Computed values

Crystal	Symmetry	Method	E<sub>f</sub> [eV/atom]
Sc3WRu4	P4/mmm	r²SCAN	-0.54